When chalcopyrite AgGaS2 (I-42d) is calculated with r2SCAN+rVV10 with independent particles and HSE06's gap, the spread of the onset of absorption between polarisations is 0.28 eV, the electronic permittivity by independent particles is 5.95, the limiting solar efficiency of a film 500 nm thick is 13.5 % and the absorption coefficient at 589 nm is 0.00 per μm. In the lab, it shows an electronic permittivity of 5.7 (chalcopyrite).